First-principles data

When Ta5NbC4 [P4/m] (at 3 GPa) is calculated with PBEsol+DMFT, the largest screened d-shell local moment in the paramagnetic phase is 0.083 Bohr magnetons, the largest instantaneous d-electron local moment is 1.663 Bohr magnetons and the quasiparticle mass enhancement is 1.018.

We ran PBEsol on HSE06 bands + spin-orbit coupling on As2 Ca1 Mg2 [No. 164] and found that its isotropic average of the electron mobility at room temperature is 79.94 cm2/V·s, its μn (⊥ c, T = 300 K) is 108.8 cm2/V·s, its c-axis electron mobility at room temperature is 22.17 cm2/V·s, its μh (300 K, directional average) is 112.8 cm2/V·s, its hole drift mobility μp (⊥ c, T = 300 K) is 71.57 cm2/V·s and its μh (∥ c, 300 K) is 195.3 cm2/V·s.

When beta-ZrSi [No. 63] is calculated with r2SCAN-L, the N(E) within ~0.2 eV of EF is 0.283 states/eV per atom and the Fermi-surface average of vF is 4.845 10⁵ m/s.

When ordered Sr0.5Ca0.5F2 [No. 123] is calculated with LDA (VWN), the computed band-gap energy is 6.6 eV.

When Be1 S4 Zn3 [No. 121] is calculated with DFT (PBEsol), the conduction-band effective mass is 0.22 mₑ.

When Al1 As1 La1 P1 [No. 8] is calculated with DFT-LDA, the formation energy from the elements is -0.8 eV/atom.

When Rb2HfCl2I4 [C2/m] (+0.5% uniaxial strain along [100]) is calculated with HSEsol, the computed direct band gap is 3.286 eV, the energy difference ΔE with respect to the unstrained lattice is 0.057 meV atom⁻¹ and the uniaxial stress (tension positive) is 0.095 GPa.

We ran DFT (PBEsol) on Ca2 Rh3 Zn1 [No. 166] and found that its electrical resistivity at 300 K is 47 uOhm cm.

When Au1 Ca2 Pd1 [No. 123] is calculated with OFR2, the N(E) within ~0.2 eV of EF is 0.449 states/eV per atom and the Fermi-surface average of vF is 6.717 10⁵ m/s.

In the lab, KNbO3 (Amm2) shows an electronic permittivity of 4.69, a refractive index of 2.3 and a size of the birefringence of 0.1478 (single crystal). We ran r2SCAN+D3(BJ)-ATM on rhombohedral perovskite KNbO3 and found that its lowest zone-center optical phonon frequency (negative if imaginary) is 187.6 cm^-1, its one-third of the trace of the high-frequency dielectric tensor is 4.931, its long-wavelength index of refraction (isotropic average) is 2.221 and its extraordinary minus ordinary refractive index is -0.091.

We ran HSE06 hybrid DFT on Ba1 Ga1 Sc1 [No. 129] and found that its N(E) within ~0.2 eV of EF is 0.251 states/eV per atom, its polycrystalline shear modulus in the Voigt-Reuss-Hill approximation is 21.17 GPa, its isotropic Young's modulus in the Voigt–Reuss–Hill (VRH) scheme is 52.69 GPa, its elastic stiffness constant C11 is 77.17 GPa, its elastic stiffness constant C12 is 5.03 GPa and its elastic stiffness constant C13 is 23.46 GPa.

We ran AM05 on Ga1 Hf1 Mg1 Zn1 [No. 47] (+2.25% biaxial strain in (010), no Poisson relaxation) and found that its N(E) within ~0.2 eV of EF is 0.347 states/eV per atom, its Fermi-surface average of vF is 6.213 10⁵ m/s, its energy difference ΔE with respect to the unstrained lattice is 11.40 meV atom⁻¹ and its average in-plane stress (tensile positive) is 4.525 GPa.

When Ge2 Ir1 Sr1 [No. 166] is calculated with HSE12s, the V/N is 21 Å^3/atom.

We ran PET-OMat-S (machine-learned potential) on Ti8Mo2CuNi [I4/mmm] and found that its elastic stiffness constant C11 is 157.5 GPa, its elastic stiffness constant C12 is 109.7 GPa, its elastic stiffness constant C13 is 98.87 GPa, its elastic stiffness constant C33 is 154.3 GPa and its elastic stiffness constant C44 is -101.5 GPa.

We ran DFT-LDA on N1 Sc1 Zn1 Zr2 [No. 123] and found that its formation energy from the elements is -1.1 eV/atom.

We ran DFT (PBEsol) on Li2 Se4 Sn1 Sr1 [No. 121] and found that its one-third of the trace of the high-frequency dielectric tensor is 6.424, its long-wavelength index of refraction (isotropic average) is 2.534 and its extraordinary minus ordinary refractive index is -0.079.